- Fe5Co2Ni (I4/mmm), neutral Ni-on-Co antisite, 32-atom cell: r2SCAN meta-GGA electronic density of states near the Fermi level (within about 0.4 eV) 0.655 states/eV per atom, spin polarisation of the electronic states near the Fermi level -57.22 %, total spin magnetic moment of the cell 74.41 Bohr magnetons, highest spin magnetic moment among all atomic sites 3.053 Bohr magnetons
- ZrGa2-type TiAl2: HSE03 electronic density of states near the Fermi level (within about 0.4 eV) 0.377 states/eV per atom
- ordered Al1.5In0.5O3 (Cm): MACE-MPA-0 (machine-learned potential) compression modulus 161 GPa
- ordered ZnSe0.5Te0.5 (P3m1), Sb_Te defect (site 3 of 4), 1 in 12: SevenNet-0+D3(BJ) (machine-learned potential) substitution energy 0.92 eV